First-principles data

Task: estimate the RPBE result for Hf diffusion in bulk hcp Ru (remark: the same calculation in r2SCAN missed its lab check).
Answer: vacancy-mediated migration barrier of substitutional Hf on Ru sites, as an Hf–vacancy pair 2.16 eV